{"formula": "Al-site Cl at the [1-10] symmetric tilt Σ3 (112) grain boundary in CsCl-type IrAl", "case": "1 solute atom per 0.88 nm²", "xc": "RPBE", "remark": "not checked against measurements", "E_seg at the most stable segregation site, relative to a substitutional site in bulk IrAl (negative if bound) [eV]": -0.99}